Calculations on a Ga atom (neighbours O at 1.83, 1.83 and 1.87 Å; nearest metal Zn at 2.91 Å; 2.07 Å from the defect) at an O vacancy holding one H (charge 0; as H on metal; the missing O was bonded to 1 Ga and 3 Zn; nearest metals Zn at 1.7 Å, Zn at 1.9 Å, Ga at 2.1 Å, Zn at 2.2 Å and In at 3.4 Å) in amorphous InGaZnO4 with HSE06 on r2SCAN geometries (remark: a learned potential made the glass; it may ionize in a larger cell; this form is never the stable one in HSE06) yield a local s spin magnetization inside the PAW sphere of 0.028 electrons, a l = 1 projected spin population in the atom's PAW augmentation sphere of 0.044 electrons and a d spin density integrated over the atom's PAW sphere of 0.012 electrons.